Task: estimate the r²SCAN+rVV10 result for Cd3PSb in P3m1 (at 2 GPa).
Answer: calculated band gap E_g 0.00 eV